## indium tungsten oxide (InWO$_4$) (Cmmm), at 600 K
r²SCAN+U results
third-order force as a percentage of the second-order force for classical thermal displacements: 20
four-phonon percentage of the total scattering rate of heat-carrying phonons: 10
percentage of lattice thermal conductivity from wave-like tunnelling: 4

## La3BeCrS7 (P63), at 300 K
r2SCAN meta-GGA results
third-order force as a percentage of the second-order force for classical thermal displacements: 18
four-phonon percentage of the total scattering rate of heat-carrying phonons: 4
percentage of lattice thermal conductivity from wave-like tunnelling: 9

## strontium aluminum phosphide (Sr$_3$Al$_2$P$_4$) (Pnnm), at 600 K
r²SCAN+rVV10 results
third-order force as a percentage of the second-order force for classical thermal displacements: 25
four-phonon percentage of the total scattering rate of heat-carrying phonons: 8
percentage of lattice thermal conductivity from wave-like tunnelling: 9

## magnesium gallium tin nitride (MgGa$_2$SnN$_4$) (I$\bar{4}$2m), at 300 K
r2SCAN meta-GGA results
third-order force as a percentage of the second-order force for classical thermal displacements: 14
four-phonon percentage of the total scattering rate of heat-carrying phonons: 2
percentage of lattice thermal conductivity from wave-like tunnelling: 0.00

## GeHfTe$_4$ (Cmc2$_1$), at 300 K
r²SCAN+rVV10 results
third-order force as a percentage of the second-order force for classical thermal displacements: 18
four-phonon percentage of the total scattering rate of heat-carrying phonons: 4
percentage of lattice thermal conductivity from wave-like tunnelling: 1

## Br$_3$Gd$_2$N (P$\bar{1}$), at 300 K
r²SCAN+rVV10 results
third-order force as a percentage of the second-order force for classical thermal displacements: 16
four-phonon percentage of the total scattering rate of heat-carrying phonons: 11
percentage of lattice thermal conductivity from wave-like tunnelling: 25

## gallium chromium sulfide (GaCrS$_3$) (C2/c), at 300 K
r2SCAN meta-GGA results
third-order force as a percentage of the second-order force for classical thermal displacements: 16
four-phonon percentage of the total scattering rate of heat-carrying phonons: 11
percentage of lattice thermal conductivity from wave-like tunnelling: 3

## NaO$_4$SiYb (Pnma), at 300 K
r2SCAN meta-GGA results
third-order force as a percentage of the second-order force for classical thermal displacements: 15
four-phonon percentage of the total scattering rate of heat-carrying phonons: 5
percentage of lattice thermal conductivity from wave-like tunnelling: 5

## sodalite-type Al$_6$O$_{12}$SeSr$_4$, at 300 K
r2SCAN meta-GGA results
third-order force as a percentage of the second-order force for classical thermal displacements: 15
four-phonon percentage of the total scattering rate of heat-carrying phonons: 22
percentage of lattice thermal conductivity from wave-like tunnelling: 29

## BaCuO$_7$Te$_2$ (Ama2), at 300 K
r2SCAN meta-GGA results
third-order force as a percentage of the second-order force for classical thermal displacements: 15
four-phonon percentage of the total scattering rate of heat-carrying phonons: 8
percentage of lattice thermal conductivity from wave-like tunnelling: 8

## indium telluride (In$_7$Te$_{10}$) (R32), at 300 K
r²SCAN+rVV10 results
third-order force as a percentage of the second-order force for classical thermal displacements: 20
four-phonon percentage of the total scattering rate of heat-carrying phonons: 24
percentage of lattice thermal conductivity from wave-like tunnelling: 16

## Al$_2$SbTe$_4$ (P4/nnc), at 300 K
r²SCAN+rVV10 results
third-order force as a percentage of the second-order force for classical thermal displacements: 19
four-phonon percentage of the total scattering rate of heat-carrying phonons: 7
percentage of lattice thermal conductivity from wave-like tunnelling: 6

## bismuth manganese vanadium oxide (BiMnVO$_5$) (P$\bar{1}$), at 300 K
r²SCAN+U results
third-order force as a percentage of the second-order force for classical thermal displacements: 15
four-phonon percentage of the total scattering rate of heat-carrying phonons: 7
percentage of lattice thermal conductivity from wave-like tunnelling: 10

## MgGaAlO4 (P4122), at 600 K
r2SCAN meta-GGA results
third-order force as a percentage of the second-order force for classical thermal displacements: 20
four-phonon percentage of the total scattering rate of heat-carrying phonons: 4
percentage of lattice thermal conductivity from wave-like tunnelling: 9

## O$_6$Si$_2$Zr (C2/c), at 600 K
r2SCAN meta-GGA results
third-order force as a percentage of the second-order force for classical thermal displacements: 18
four-phonon percentage of the total scattering rate of heat-carrying phonons: 21
percentage of lattice thermal conductivity from wave-like tunnelling: 13

## silver cadmium gallium sulfide (AgCd$_2$GaS$_4$) (Pmn2$_1$), at 300 K
r2SCAN meta-GGA results
third-order force as a percentage of the second-order force for classical thermal displacements: 23
four-phonon percentage of the total scattering rate of heat-carrying phonons: 25
percentage of lattice thermal conductivity from wave-like tunnelling: 6

## K$_2$PdCl$_4$ (potassium tetrachloropalladate) (P4/mmm), at 300 K
r²SCAN+rVV10 results
third-order force as a percentage of the second-order force for classical thermal displacements: 24
four-phonon percentage of the total scattering rate of heat-carrying phonons: 13
percentage of lattice thermal conductivity from wave-like tunnelling: 12

## Cs$_2$S$_3$Si (C2/m), at 300 K
r²SCAN+rVV10 results
third-order force as a percentage of the second-order force for classical thermal displacements: 20
four-phonon percentage of the total scattering rate of heat-carrying phonons: 26
percentage of lattice thermal conductivity from wave-like tunnelling: 20

## nickel manganese sulfide (NiMnS$_4$) (C2/m), at 300 K
r²SCAN+rVV10 results
third-order force as a percentage of the second-order force for classical thermal displacements: 17
four-phonon percentage of the total scattering rate of heat-carrying phonons: 6
percentage of lattice thermal conductivity from wave-like tunnelling: 0.00

## indium hafnium tantalum oxide (InHfTaO$_6$) (P$\bar{3}$1c), at 600 K
r2SCAN meta-GGA results
third-order force as a percentage of the second-order force for classical thermal displacements: 19
four-phonon percentage of the total scattering rate of heat-carrying phonons: 10
percentage of lattice thermal conductivity from wave-like tunnelling: 15

## copper palladium fluoride (CuPdF$_4$) (P2$_1$/c), at 300 K
r²SCAN+rVV10 results
third-order force as a percentage of the second-order force for classical thermal displacements: 20
four-phonon percentage of the total scattering rate of heat-carrying phonons: 16
percentage of lattice thermal conductivity from wave-like tunnelling: 10

## montebrasite (AlHLiO$_5$P), at 600 K
r2SCAN meta-GGA results
third-order force as a percentage of the second-order force for classical thermal displacements: 21
four-phonon percentage of the total scattering rate of heat-carrying phonons: 15
percentage of lattice thermal conductivity from wave-like tunnelling: 22

## SSe$_5$Sr$_6$ (C2/m), at 600 K
r²SCAN+rVV10 results
third-order force as a percentage of the second-order force for classical thermal displacements: 26
four-phonon percentage of the total scattering rate of heat-carrying phonons: 18

## CdBeS2 (P-4m2), at 600 K
r2SCAN meta-GGA results
third-order force as a percentage of the second-order force for classical thermal displacements: 26
four-phonon percentage of the total scattering rate of heat-carrying phonons: 16
percentage of lattice thermal conductivity from wave-like tunnelling: 3